Simulation summary

transition-state theory on r2SCAN+rVV10 predicts that the reaction Si-O + H2O → Si-OH + H-O of one molecule with one Si-O bond in a-SiOₓ (x = 1.5, Si44O66 model) (one typical bond, r = 1.63 Å, θ(Si–O–Si) = 156°, nearest neighbors of attacked Si: 4 O, of leaving O: 2 Si) (remark: not checked against measurements; the glass is a bond-switching model; may be several orders of magnitude too high; no tunnelling or back reaction) has a common logarithm of the rate constant in s⁻¹ at T = 25 °C, given a molecule neighboring the bond of -17.0 and a decadic logarithm of the rate in s⁻¹, normalised per bond, with the dissolved molecules in equilibrium with 1 bar of gas at 25 °C of -17.4. rev-vdW-DF2 gives Ta((CH3)3CN)(N(CH3)2)(NH3) adsorbed on N-terminated ε-TaN(10-11) a net atoms-in-molecules (AIM) charge of the adsorbate of 0.02 e, an adsorption-induced work function change at a coverage of one adsorbate per 1.96 nm² of -1.04 eV and a harmonic ν_max of the adsorbate of 3408 1/cm. RPBE at r2SCAN's lattice predicts that a vacancy of O next to interstitial H in rutile SnO2 in P42/mnm (charge +1, C2v symmetry) (remark: the H fills the vacancy) has an interatomic distance d_H–Sn from the defect H, averaged over 3 adjacent Sn atoms of 2.119 Å. r2SCAN-D4//ωB97X-D3(BJ) gives the gas-phase dissociative ionization e⁻ + GaMe2(NSi2H6) → GaMe2⁺ + NSi2H6 + 2 e⁻ (remark: not checked against measurements) a thermochemical threshold at 0 K of 10.05 eV. r2SCAN ΔSCF predicts that an O atom (neighbours In at 2.08 Å (which has 5 O), In at 2.09 Å (6 O), In at 2.21 Å (5 O); 3.62 Å from the defect) at an O vacancy holding one H (charge +1; as H on metal; the missing O was bonded to 3 In; nearest metals In at 2.1 Å, In at 2.3 Å, In at 3.1 Å, In at 3.7 Å and In at 3.9 Å) in a-In2O3 (remark: not checked against measurements; a learned potential made the glass; includes a lasting rearrangement of the glass; without the cell's charged background, about 0.2 eV higher per unit of positive charge) has an O 1s BE shift vs. mean O BE of the defect-free film of -0.28 eV. B3LYP-D4/C-PCM with no outer waters predicts that aqueous [Ni(C6H15NO3)(H2O)2]²⁺ (octahedral, triplet, ligand bound by 3 alcohol OH and 1 amine N, protonated at coordinated alcohol O ×3; ligand, in any protonation state: triethanolamine) has a largest harmonic wavenumber of 3829 1/cm. r2SCAN gives a Ga atom (with a share of the trapped electrons; neighbours O at 1.87, 1.90 and 1.92 Å; nearest metal In at 2.64 Å; 1.58 Å from the defect) at an O vacancy (charge 0; the missing O was bonded to 1 In and 2 Ga; nearest metals Ga at 1.6 Å, In at 1.7 Å, Ga at 2.5 Å, Zn at 3.0 Å and Ga at 3.5 Å) in low-density a-InGaZnO4 (ρ = 5.53 g/cm³) (remark: a learned potential made the glass) a s-electron gain inside the atomic sphere vs. the same atom with no defect of 0.09. r2SCAN gives interstitial N in alpha-quartz SiO2 in P3221 (net spin 0 μB at charge -1 and 1 μB at charge -2, in a metastable form at charge -1) (remark: one charge is never the lowest (negative U); this method missed its lab check) a double acceptor level (-/2-) above E_v of 5.26 eV and a double acceptor level (-/2-) below E_c of 1.35 eV.